DFT results

Hf2Al2Ca3SiO12 in I41/acd, No. 142, (101)-oriented surface by DFT (r2SCAN) (remark: may be polar) => surface energy σ 2.0 J/m²
K2PbSnI2Cl4 in P21/c, (110) surface by r2SCAN+rVV10 => surface energy σ 0.2 J/m²
Al5Ir5Os5Ti2ZrHf2 in C2, No. 5, (10-2)-oriented surface by DFT (r2SCAN) => surface energy σ 2.7 J/m²
Sc5Te4Se4 in R3m, No. 160, (01-15)-oriented surface by r2SCAN+rVV10 => surface energy σ 0.6 J/m²
Ti5PdMg6Br36 in P321, No. 150, (10-12)-oriented surface by DFT (r2SCAN) => surface energy σ 0.1 J/m²
Ni3LaGe3 in C2/m, No. 12, (113)-oriented surface, non-spin-polarized by DFT (r2SCAN) => surface energy σ 1.0 J/m²
Zn2HgSi3As6 in Fdd2, No. 43, (010)-oriented surface by DFT (r2SCAN) => surface energy σ 0.7 J/m²
KBiO3 in Fd-3m, (211) surface by DFT (r2SCAN) (remark: may be polar) => surface energy σ 0.7 J/m²